* Sr4Ca3Au2 (space group C2/m), V_Sr (q = 0) defect (15-fold site), 27-atom cell: r2SCAN average nearest-neighbor outward relaxation at the defect site 0.013 Å, max. displacement of host atoms 0.157 Å
* Nb4Pd5 (space group I4/mmm), V_Nb (q = 0) defect, 27-atom cell: r2SCAN average nearest-neighbor outward relaxation at the defect site -0.018 Å, max. displacement of host atoms 0.190 Å
* ordered CaMg0.5Zn1.5 (space group P6_3/mmc), V_Ca (q = 0) defect, 36-atom cell: r2SCAN average nearest-neighbor outward relaxation at the defect site -0.058 Å, max. displacement of host atoms 1.594 Å
* In7AlAs8 (space group I-4m2), neutral In vacancy (site 1 of 3), 32-atom cell: PBEsol average nearest-neighbor outward relaxation at the defect site -0.285 Å, max. displacement of host atoms 0.402 Å
* Mn2V2O7 (space group P-1), neutral V-on-Mn antisite, 66-atom cell: r2SCAN average nearest-neighbor outward relaxation at the defect site -0.150 Å, max. displacement of host atoms 0.477 Å
* ordered Hf0.75Zr0.25C (space group Pm-3m), Zr_Hf (q = 0) defect, 64-atom cell: r2SCAN average nearest-neighbor outward relaxation at the defect site 0.014 Å, max. displacement of host atoms 0.014 Å
* Zr2MoSi6 (space group C222), Mo_Si (q = 0) defect (next to 1 Mo, 5 Si and 4 Zr), 36-atom cell: r2SCAN average nearest-neighbor outward relaxation at the defect site 0.011 Å, max. displacement of host atoms 0.125 Å
* In6P2As3Sb (space group P2/m), neutral P vacancy, 24-atom cell: r2SCAN average nearest-neighbor outward relaxation at the defect site 0.261 Å, max. displacement of host atoms 0.320 Å
* In3Al3P5As (space group P1), As_In (q = 0) defect (site 1 of 3), 24-atom cell: r2SCAN average nearest-neighbor outward relaxation at the defect site -0.005 Å, max. displacement of host atoms 0.104 Å
* La2Ru3RhGe4 (space group P-4m2), La_Ru (q = 0) defect (site 1 of 3), 30-atom cell: r2SCAN average nearest-neighbor outward relaxation at the defect site 0.368 Å, max. displacement of host atoms 0.381 Å
* Sr2Pt4Al3Si (space group C222), V_Pt (q = 0) defect (site 3 of 3), 30-atom cell: PBEsol average nearest-neighbor outward relaxation at the defect site -0.059 Å, max. displacement of host atoms 0.303 Å
* K2Mn3S4 (space group P2/c), V_K (q = 0) defect (site 2 of 2), 36-atom cell: r2SCAN (remark: not the ground state) average nearest-neighbor outward relaxation at the defect site -0.064 Å, max. displacement of host atoms 0.533 Å
* Ti2ZnAl3 (space group P6_3/mmc), V_Ti (q = 0) defect, 36-atom cell: r2SCAN average nearest-neighbor outward relaxation at the defect site 0.020 Å, max. displacement of host atoms 0.044 Å
* PbSnS2 (space group C2/m), V_S (q = 0) defect (site 3 of 4), 48-atom cell: r2SCAN average nearest-neighbor outward relaxation at the defect site -0.173 Å, max. displacement of host atoms 0.515 Å
* CdZn5O6 (space group C2/m), V_O (q = 0) defect (next to 1 Cd and 5 Zn), 24-atom cell: HSE06 average nearest-neighbor outward relaxation at the defect site -0.035 Å, max. displacement of host atoms 0.557 Å
* GaAl6N3P4 (space group R3m), V_N (q = 0) defect (next to 3 Al and 1 Ga), 42-atom cell: r2SCAN average nearest-neighbor outward relaxation at the defect site 0.172 Å, max. displacement of host atoms 0.730 Å
* LaRu2SiAs (space group I4mm), V_As (q = 0) defect, 25-atom cell: r2SCAN average nearest-neighbor outward relaxation at the defect site 0.003 Å, max. displacement of host atoms 0.068 Å
* Pd3Ni3Ag2Sn4 (space group P2/m), neutral Pd vacancy (11-fold site), 24-atom cell: r2SCAN average nearest-neighbor outward relaxation at the defect site -0.062 Å, max. displacement of host atoms 0.167 Å
* Zr3Pt4Sb4 (space group I-42m), neutral Zr vacancy (site 1 of 2), 33-atom cell: r2SCAN average nearest-neighbor outward relaxation at the defect site 0.001 Å, max. displacement of host atoms 0.061 Å
* Pd5SnSe (space group P4/mmm), neutral Sn-on-Pd antisite (11-fold site), 28-atom cell: r2SCAN average nearest-neighbor outward relaxation at the defect site 0.006 Å, max. displacement of host atoms 0.389 Å
* Sc2Co3Pt (space group P63/mmc), neutral Sc vacancy, 36-atom cell: PBEsol average nearest-neighbor outward relaxation at the defect site -0.048 Å, max. displacement of host atoms 0.380 Å
* SnGe4Si (space group Pm), neutral Sn vacancy (next to 4 Ge), 24-atom cell: r2SCAN average nearest-neighbor outward relaxation at the defect site -0.170 Å, max. displacement of host atoms 0.574 Å
* Zn2Ga2Al3 (space group P-1), V_Ga (q = 0) defect, 28-atom cell: PBEsol average nearest-neighbor outward relaxation at the defect site -0.082 Å, max. displacement of host atoms 0.159 Å
* Ti4Pd4Zn (space group I4/mmm), V_Ti (q = 0) defect, 27-atom cell: r2SCAN average nearest-neighbor outward relaxation at the defect site -0.055 Å, max. displacement of host atoms 0.478 Å
* MgCd2Zn4S7 (space group Cm), V_Cd (q = 0) defect (site 1 of 2), 28-atom cell: r2SCAN average nearest-neighbor outward relaxation at the defect site -0.105 Å, max. displacement of host atoms 0.151 Å
* Co3Sn2 (space group R-3m), neutral Co-on-Sn antisite (6-fold site), 30-atom cell: r2SCAN average nearest-neighbor outward relaxation at the defect site -0.035 Å, max. displacement of host atoms 0.197 Å
* K2ZrTaO6 (space group Fm-3m), V_Zr (q = 0) defect, 40-atom cell: r2SCAN average nearest-neighbor outward relaxation at the defect site 0.075 Å, max. displacement of host atoms 0.167 Å
* KBiSSe (space group R3m), V_S (q = 0) defect, 28-atom cell: HSE06 average nearest-neighbor outward relaxation at the defect site -0.020 Å, max. displacement of host atoms 0.189 Å
* CdHgZn2Se4 (space group P-42m), neutral Hg vacancy, 32-atom cell: PBEsol average nearest-neighbor outward relaxation at the defect site -0.258 Å, max. displacement of host atoms 0.275 Å
* Hf3IrAu2Al3 (space group P31m), Ir_Al (q = 0) defect, 27-atom cell: r2SCAN average nearest-neighbor outward relaxation at the defect site -0.032 Å, max. displacement of host atoms 0.217 Å
* BaSrNCl (space group R3m), V_Ba (q = 0) defect, 28-atom cell: HSE06 average nearest-neighbor outward relaxation at the defect site 0.284 Å, max. displacement of host atoms 0.306 Å
* Hf6RuGa2 (space group P-62m), V_Hf (q = 0) defect (14-fold site), 27-atom cell: r2SCAN (remark: doubtful: the result may have an error that comes from the set-up or the analysis) average nearest-neighbor outward relaxation at the defect site -0.262 Å